First-principles data

[LAK on r2SCAN geometries] InGaZnO₄ (amorphous, low density, 5.53 g/cm³), O atom (of a hydroxyl; neighbours Ga at 1.91 Å (which has 4 O), In at 2.08 Å (5 O); H at 0.989 Å; 0.99 Å from the defect) at interstitial H (charge +1; as a hydroxyl; nearest metals Ga at 2.4 Å, Ga at 2.5 Å, In at 2.7 Å, Ga at 2.8 Å and In at 3.5 Å) (remark: such values missed their lab check; a learned potential made the glass): C_Q (e²qQ/h) of ¹⁷O = 6.20 MHz, ηQ = 0.72